First-principles data

| Compound | Symmetry | System | Method | Remark | Result |
|---|---|---|---|---|---|
| W3B(011) | Cmcm, #63 | - | r²SCAN | - | work function 4.72 eV |
| La4GeSe3 | I4/mmm, #139 | - | r²SCAN | - | G 39 GPa; modulus of elasticity 99 GPa |
| Fe2ZnCu6Ge3S12 | I-4, #82 | temperature: 300, mass of: Ge, mass: 118.7 | Boltzmann equation in r²SCAN, with Ge's mass set to 118.7 | without scattering by spins | b-direction κph at 300 K from the Peierls–Boltzmann equation at the r²SCAN level, with one element assigned a different atomic mass 8.16 W/(m K); c-axis lattice thermal conductivity at 300 K from the Boltzmann transport equation in r2SCAN with the atomic mass of one element altered 7.57 W/(m K) |
| MnBaPF | P4/nmm, #129 | - | HSE | - | ΔEf -2.17 eV atom⁻¹ |
| Cd3Mg2TeS4 | I-4m2, #119 | - | r²SCAN | - | r2SCAN Boltzmann-transport lattice thermal conductivity κl along the best-conducting direction at 300 K 5.70 W/(m K) |
| Fe9O10 | P-1 | - | r²SCAN+U with the gap of HSE06, with independent particles | - | k (film, λ = 248 nm) 0.68; film RI at 248 nm 2.38 |
| AgAlSeS | I212121 | start: r²SCAN, carriers: holes | G0W0 from r²SCAN | - | hole mass mh at the G_0W_0 level (min. over directions) 1.14 mₑ; hole mass mh at the G_0W_0 level (max. over directions) 1.46 mₑ; assured hole density-of-states effective mass (G0W0) 1.36 mₑ; G₀W₀ valence-band complexity factor 1.3; assured Nv*K* for holes from single-shot GW 1.1 |
| SrB4O7 | Pmn2_1, #31 | - | r²SCAN0 | - | ion-clamped dielectric constant 2.90; lowest optical phonon frequency ω_opt(Γ) 103 1/cm; highest optical phonon frequency for q → 0 including the nonanalytic term 1394 1/cm |
| scheelite-type WCaO4 | - | - | DD-RSH-CAM with spin-orbit coupling | - | calculated minimum direct energy gap less the fundamental gap with the dielectric-dependent range-separated hybrid DD-RSH-CAM 0.00 eV |
| CdZnS2 | Pmn21 | - | r²SCAN+rVV10 | - | ΔEf -0.87 eV atom⁻¹ |
| Au2SrSb2(100) | P2_1/m, #11 | - | r²SCAN+rVV10 | perhaps lowered by a distortion | E_surf 0.64 J/m^2 |
| W4ZrO12(301) | I4/mmm, #139 | - | r²SCAN+rVV10 | - | E_surf 1.20 J/m^2 |
| Nb6Cd3O11 | P-3m1, #164 | - | DD-RSH-CAM with spin-orbit coupling | - | calculated band gap 1.21 eV |
| ErCl3(10-10) | P6_3/mmc, #194 | - | r²SCAN+rVV10 | 4f levels left out | ionization potential (IP) 7.97 eV |
| Mg2SeS | R-3m, #166 | temperature: 600, bands: hse06, carriers: electrons, doping: 19 | strained cells' stresses (r²SCAN+rVV10) | - | P-wave modulus M as provided to AMSET 144 GPa |
| ScNaTe2(10-14) | R-3m, #166 | - | r²SCAN | - | ionization potential (IP) 4.94 eV |